{"compound": "one H atom on free-standing monolayer 1H-WSe2 with a double Se vacancy spanning both faces at minimum separation", "method": "r2SCAN+rVV10", "remark": "only between two bound sites, not for getting free", "zero-point vibrational correction to the crossing barrier from the adsorbed minimum [eV]": 0.04}
{"compound": "F/graphene (one F atom, pristine free-standing sheet)", "method": "r2SCAN+rVV10", "remark": "bonds of the sheet break open; the atom probably desorbs more easily than it passes", "zero-point vibrational correction to the crossing barrier from the adsorbed minimum [eV]": 0.02}